β-Al0.25Ga1.75O3/β-AlIn0.5Ga0.5O3 on β-Ga2O3(010) was studied in a dielectric-dependent hybrid with spin–orbit coupling (remark: this method failed a lab check: barrier for holes), where its valence band offset (β-Al0.25Ga1.75O3 relative to β-AlIn0.5Ga0.5O3) equals 0.0902 eV.

Within HSE06 with spin–orbit coupling, In0.125Al0.5625Ga0.3125N/Al0.5625Ga0.4375N on GaN(0001) (remark: this method failed a lab check: barrier for holes) is found to have a valence band offset (In0.125Al0.5625Ga0.3125N relative to Al0.5625Ga0.4375N) of 0.0296 eV.

the NaSbO3/SrTi0.75Hf0.25O3 interface, coherently strained to (001)-oriented SrTi0.75Hf0.25O3 was studied in a dielectric-dependent hybrid with spin–orbit coupling, where its valence band offset (NaSbO3 relative to SrTi0.75Hf0.25O3) equals -0.810 eV, its calculated Eg(NaSbO3) equals 2.94 eV and its calculated Eg(SrHf0.25Ti0.75O3) equals 3.69 eV.

PbTiO3/CaSnO3 on NdGaO3(001) was studied in a dielectric-dependent hybrid with spin–orbit coupling, where its valence band offset (PbTiO3 relative to CaSnO3) equals 2.01 eV, its calculated Eg(PbTiO3) equals 2.31 eV and its calculated Eg(CaSnO3) equals 5.32 eV.

Within HSE06 with spin–orbit coupling, Ge0.875Sn0.125/Si0.53125Ge0.375Sn0.09375 on Ge0.9Sn0.1(001) is found to have a valence band offset (Ge0.875Sn0.125 relative to Si0.53125Ge0.375Sn0.09375) of 0.330 eV and a calculated Eg(Ge0.875Sn0.125) of 0.280 eV.

Within a dielectric-dependent hybrid with spin–orbit coupling, the AgTaO3/NaSbO3 interface, coherently strained to (001)-oriented SrTiO3 is found to have a valence band offset (AgTaO3 relative to NaSbO3) of 1.32 eV, a calculated Eg(AgTaO3) of 3.28 eV and a calculated Eg(NaSbO3) of 3.31 eV.

Within HSE06 with spin–orbit coupling, GaN/In0.125Ga0.875N on GaN(0001) (remark: this method failed a lab check: barrier for holes) is found to have a valence band offset (GaN relative to In0.125Ga0.875N) of -0.138 eV.

the NaSbO3/BiGaO3 interface, coherently strained to (001)-oriented LaAl0.5Ga0.5O3 was studied in a dielectric-dependent hybrid with spin–orbit coupling, where its valence band offset (NaSbO3 relative to BiGaO3) equals -1.86 eV, its calculated Eg(NaSbO3) equals 3.76 eV and its calculated Eg(BiGaO3) equals 3.42 eV.

Within a dielectric-dependent hybrid with spin–orbit coupling, the Bi0.5Y0.5InO3/KSb0.25Ta0.75O3 interface, coherently strained to (001)-oriented KSb0.25Ta0.75O3 is found to have a valence band offset (Bi0.5Y0.5InO3 relative to KSb0.25Ta0.75O3) of 1.20 eV, a calculated Eg(Y0.5Bi0.5InO3) of 4.19 eV and a calculated Eg(KTa0.75Sb0.25O3) of 4.12 eV.

the β-Ga2O3/β-AlGaO3 interface, coherently strained to (010)-oriented β-AlGaO3 was studied in a dielectric-dependent hybrid with spin–orbit coupling (remark: this method failed a lab check: barrier for holes), where its valence band offset (β-Ga2O3 relative to β-AlGaO3) equals 0.0182 eV.

Within HSE06 with spin–orbit coupling, the In0.875Ga0.125As0.4375P0.5625/In0.3125Al0.6875As0.875P0.125 interface, coherently strained to (001)-oriented InP is found to have a valence band offset (In0.875Ga0.125As0.4375P0.5625 relative to In0.3125Al0.6875As0.875P0.125) of 0.0992 eV and a calculated Eg(In0.875Ga0.125As0.4375P0.5625) of 0.939 eV.

Within a dielectric-dependent hybrid with spin–orbit coupling, the β-Ga2O3/β-Ga1.75Al0.25O3 interface, coherently strained to (010)-oriented β-AlGaO3 (remark: this method failed a lab check: barrier for holes) is found to have a valence band offset (β-Ga2O3 relative to β-Ga1.75Al0.25O3) of -0.0127 eV.

β-Al0.25In0.25Ga1.5O3/β-AlIn0.5Ga0.5O3 on β-Al0.25In0.25Ga1.5O3(010) was studied in a dielectric-dependent hybrid with spin–orbit coupling (remark: this method failed a lab check: barrier for holes), where its valence band offset (β-Al0.25In0.25Ga1.5O3 relative to β-AlIn0.5Ga0.5O3) equals 0.0803 eV.

In0.5625Ga0.4375As/In0.3125Al0.6875As0.875P0.125 on InP(001) was studied in HSE06 with spin–orbit coupling, where its valence band offset (In0.5625Ga0.4375As relative to In0.3125Al0.6875As0.875P0.125) equals 0.331 eV and its calculated Eg(In0.5625Ga0.4375As) equals 0.601 eV.

the SrHfO3/PbTi0.5Zr0.5O3 interface, coherently strained to (001)-oriented SrZr0.5Hf0.5O3 was studied in a dielectric-dependent hybrid with spin–orbit coupling, where its valence band offset (SrHfO3 relative to PbTi0.5Zr0.5O3) equals -1.30 eV, its calculated Eg(SrHfO3) equals 6.44 eV and its calculated Eg(PbZr0.5Ti0.5O3) equals 3.14 eV.

Within HSE06 with spin–orbit coupling, the GaN/Ga0.75In0.25N interface, coherently strained to (0001)-oriented GaN (remark: this method failed a lab check: barrier for holes) is found to have a valence band offset (GaN relative to Ga0.75In0.25N) of -0.267 eV.

Within HSE06 with spin–orbit coupling, the Al0.4375Ga0.5625As0.375P0.625/MgS interface, coherently strained to (110)-oriented GaAs is found to have a valence band offset (Al0.4375Ga0.5625As0.375P0.625 relative to MgS) of 2.34 eV, a calculated Eg(Al0.4375Ga0.5625As0.375P0.625) of 1.95 eV and a calculated Eg(MgS) of 4.53 eV.

Within a dielectric-dependent hybrid with spin–orbit coupling, the NaSbO3/PbGe0.25Ti0.75O3 interface, coherently strained to (001)-oriented LSAT is found to have a valence band offset (NaSbO3 relative to PbGe0.25Ti0.75O3) of -2.04 eV, a calculated Eg(NaSbO3) of 3.64 eV and a calculated Eg(PbTi0.75Ge0.25O3) of 2.47 eV.

the Ga0.375Al0.625N/Ga0.25Al0.75N interface, coherently strained to (0001)-oriented AlN was studied in HSE06 with spin–orbit coupling (remark: this method failed a lab check: barrier for holes), where its valence band offset (Ga0.375Al0.625N relative to Ga0.25Al0.75N) equals 0.153 eV.

Within a dielectric-dependent hybrid with spin–orbit coupling, LaLuO3/LaInO3 on LaInO3(001) is found to have a valence band offset (LaLuO3 relative to LaInO3) of 0.187 eV, a calculated Eg(LaLuO3) of 6.61 eV and a calculated Eg(LaInO3) of 4.78 eV.

Within a dielectric-dependent hybrid with spin–orbit coupling, the AgNbO3/NaSbO3 interface, coherently strained to (001)-oriented Ba0.5Sr0.5TiO3 is found to have a valence band offset (AgNbO3 relative to NaSbO3) of 1.38 eV, a calculated Eg(AgNbO3) of 2.29 eV and a calculated Eg(NaSbO3) of 2.95 eV.

the β-In0.25Al0.75GaO3/β-AlGaO3 interface, coherently strained to (010)-oriented β-AlGaO3 was studied in a dielectric-dependent hybrid with spin–orbit coupling (remark: this method failed a lab check: barrier for holes), where its valence band offset (β-In0.25Al0.75GaO3 relative to β-AlGaO3) equals 0.0868 eV.

β-Al0.25Ga1.75O3/β-Al1.5Ga0.5O3 on β-Al0.75Ga1.25O3(−201) was studied in a dielectric-dependent hybrid with spin–orbit coupling (remark: this method failed a lab check: barrier for holes), where its valence band offset (β-Al0.25Ga1.75O3 relative to β-Al1.5Ga0.5O3) equals 0.368 eV.

the β-Ga1.75Al0.25O3/β-In0.5Al1.5O3 interface, coherently strained to (−201)-oriented β-Al0.75Ga1.25O3 was studied in a dielectric-dependent hybrid with spin–orbit coupling (remark: this method failed a lab check: barrier for holes), where its valence band offset (β-Ga1.75Al0.25O3 relative to β-In0.5Al1.5O3) equals -0.0351 eV.